- C22H22N4 (space group P-1): r2SCAN+rVV10 formation energy 0.00 eV per atom
- tetragonal Ba<sub>2</sub>Pd<sub>4</sub>Zn<sub>3</sub>Ga (space group P-4m2): r2SCAN meta-GGA interband ε2 (3 eV) 6.9, interband ε2 (5 eV) 3.6
- tetragonal Ca<sub>2</sub>Pd<sub>4</sub>InSn<sub>3</sub> (space group P-4m2): r2SCAN meta-GGA nearest neighbours (Pd–Sn) 2.60 Å, nearest neighbours (Pd–In) 2.71 Å, nearest neighbours (Ca–Sn) 3.42 Å
- orthorhombic La<sub>2</sub>Ni<sub>3</sub>Si<sub>6</sub> (space group Cmmm): r2SCAN meta-GGA volume 16.5 Å³ per atom
- monoclinic K<sub>3</sub>LiPtO<sub>4</sub> (space group C2/c): r2SCAN meta-GGA mean Bader charge (K) 0.83 e, mean Bader charge (Li) 0.88 e, mean Bader charge (Pt) 1.18 e, mean Bader charge (O) -1.14 e
- orthorhombic AuSnIrSe<sub>3</sub> (space group Cmcm): r2SCAN meta-GGA states at the Fermi level 0.42 per eV per atom
- C10H12CuN6S2 (space group P21/c): HSE06 hybrid DFT calculated least direct gap 3.41 eV
- hexagonal La<sub>3</sub>Mg<sub>2</sub>Pd<sub>3</sub> (space group P6<sub>3</sub>/mcm): r2SCAN meta-GGA field gradient Vzz (La) -6.16 ×10²¹ V/m², field gradient's asymmetry (La) 0.50, quadrupole coupling size (La) 30.7 MHz, highest NQR line (La) 6.41 MHz, field gradient Vzz (Mg) 0.04 ×10²¹ V/m², field gradient Vzz (Pd) 12.3 ×10²¹ V/m²
- monoclinic Fr<sub>2</sub>LiCoF<sub>6</sub> (space group C2/m): HSE06 hybrid DFT calculated band gap 4.01 eV
- tetragonal ordered SrIr<sub>2</sub>Sb<sub>0.5</sub>As<sub>1.5</sub> (space group P-4m2), 121Sb Mössbauer parameters: r2SCAN meta-GGA isomer shift against InSb (Sb) 1.72 mm/s, quadrupole coupling (Sb) 7.26 mm/s, field gradient Vzz (Sb) -16.6 ×10²¹ V/m², field gradient's asymmetry (Sb) 0.00
- Hf5Sn3N (space group P63/mcm): r2SCAN meta-GGA interband ε2 (0.5 eV) 37, interband ε2 (0.75 eV) 30, interband ε2 (1 eV) 21, interband ε2 (1.25 eV) 19, interband ε2 (1.5 eV) 18, interband ε2 (2 eV) 19
- tetragonal TlCdClF<sub>2</sub> (space group P4mm): r2SCAN+rVV10 bulk over shear modulus 3.49, longitudinal sound speed 3.30 km/s, transverse sound speed 1.50 km/s, mean sound speed 1.70 km/s, Debye temperature 184 K, minimum lattice thermal conductivity 0.47 W/(m K)
- tetragonal RhCu<sub>6</sub>Au (space group P4/mmm): r2SCAN meta-GGA absorption of a small sphere in water (400 to 700 nm) 18 μm²/μm³, absorption of a small sphere in water (700 to 1350 nm) 4.0 μm²/μm³
- tetragonal Zr<sub>4</sub>RhPt (space group I422): r2SCAN meta-GGA bulk modulus 140 GPa
- cubic ordered Ba<sub>0.25</sub>Ca<sub>0.75</sub> (space group Pm-3m): r2SCAN meta-GGA mean Bader charge (Ba) 0.63 e, mean Bader charge (Ca) -0.21 e
- TlAgMgF6 (space group P42nm): r2SCAN shifted to the HSE06 gap refractive index at 589 nm (across c) 1.66, refractive index at 589 nm (along c) 1.68
- tetragonal K<sub>2</sub>PtI<sub>2</sub>Br<sub>4</sub> (space group I4/mmm): r2SCAN+rVV10 formation energy -1.04 eV per atom
- monoclinic NdYNBr<sub>3</sub> (space group C2/m): r2SCAN+rVV10 electron mass within layers 1.5 m_e, electron density of states mass 1.5 m_e, effective density of conduction states at 300 K 4.6e+19 per cm³, distance to the next conduction band 1.34 eV, hole mass 2.5 m_e, hole mass within layers 1.7 m_e
- orthorhombic Tl<sub>3</sub>IrF<sub>6</sub> (space group Immm): HSE06 hybrid DFT calculated band gap 3.35 eV
- Na2SbAsTe4 (space group P2/m): r2SCAN+rVV10 electrons per atom (filled shells, As 4p) 2.9, band centre from the valence band top (filled shells, As 4p) -4.04 eV, electrons per atom (filled shells, Te 5s) 1.8, band centre from the valence band top (filled shells, Te 5s) -10.81 eV, electrons per atom (filled shells, Te 5p) 4.5, band centre from the valence band top (filled shells, Te 5p) -2.25 eV
- K3Ce2ScSe6 (space group C2/m): r2SCAN+rVV10 mean Bader charge (K) 0.80 e, mean Bader charge (Ce) 1.81 e, mean Bader charge (Sc) 1.84 e, mean Bader charge (Se) -1.31 e
- hexagonal La<sub>2</sub>RuIn<sub>3</sub> (space group P6<sub>3</sub>/mmc): r2SCAN meta-GGA interband ε2 (3 eV) 13, interband ε2 (5 eV) 8.1
- KNa2AgCl4 (space group Cmcm): r2SCAN+rVV10 mean Bader basin volume (K) 20.9 Å³, mean Bader basin volume (Na) 9.4 Å³, mean Bader basin volume (Ag) 21.5 Å³, mean Bader basin volume (Cl) 33.8 Å³
- PdF2 (space group Pbca): r2SCAN + SOC valence spin splitting 0.00 meV, valence spin splitting coefficient α 0.00 eV Å, conduction spin splitting 0.00 meV, conduction spin splitting coefficient α 0.00 eV Å
- orthorhombic SrCaAuZn (space group Amm2): r2SCAN meta-GGA states at Fermi level with spin-orbit coupling 0.60 per eV per atom
- orthorhombic Ca<sub>6</sub>Cu<sub>2</sub>Ga (space group Immm): r2SCAN meta-GGA electrons per atom (filled shells, Cu 3d) 9.9, band centre from the Fermi level (filled shells, Cu 3d) -3.03 eV, electrons per atom (filled shells, Ga 4s) 1.7, band centre from the Fermi level (filled shells, Ga 4s) -5.55 eV, electrons per atom (filled shells, Ga 4p) 3.6, band centre from the Fermi level (filled shells, Ga 4p) -1.02 eV
- tetragonal Sr<sub>3</sub>GaHO<sub>4</sub> (space group I4/mcm): r2SCAN meta-GGA mean electron effective mass 1.20 electron masses
- AgSeS (space group P2/m): r2SCAN meta-GGA mean Bader basin volume (Ag) 18.7 Å³, mean Bader basin volume (Se) 26.4 Å³, mean Bader basin volume (S) 24.3 Å³
- rhombohedral La<sub>8</sub>As<sub>3</sub>Se<sub>5</sub> (space group R-3m): r2SCAN+rVV10 (remark: metallic, and in good metals electrons carry most of the heat) bulk over shear modulus 1.80, longitudinal sound speed 4.52 km/s, transverse sound speed 2.55 km/s, mean sound speed 2.84 km/s, Debye temperature 276 K, minimum lattice thermal conductivity 0.57 W/(m K)
- orthorhombic NaEuPO<sub>4</sub> (space group Cmcm): r2SCAN meta-GGA electron density of states mass 0.29 m_e, effective density of conduction states at 300 K 3.9e+18 per cm³, distance to the next conduction band of its spin 0.73 eV, distance to the conduction bottom of the other spin 0.22 eV, hole mass 16 m_e, hole density of states mass 14 m_e
- tetragonal AgAu<sub>2</sub>GaTe<sub>4</sub> (space group I-42m): r2SCAN+rVV10 reflectance (450 nm) 23 %, reflectance (550 nm) 18 %, reflectance (633 nm) 13 %, reflectance (650 nm) 13 %
- orthorhombic Ni<sub>5</sub>GaB<sub>2</sub> (space group Immm): r2SCAN meta-GGA electrons per atom (filled shells, Ni 3d) 8.8, band centre from the Fermi level (filled shells, Ni 3d) -2.48 eV, electrons per atom (filled shells, Ga 4s) 1.3, band centre from the Fermi level (filled shells, Ga 4s) -7.31 eV, electrons per atom (filled shells, Ga 4p) 2.4, band centre from the Fermi level (filled shells, Ga 4p) -4.19 eV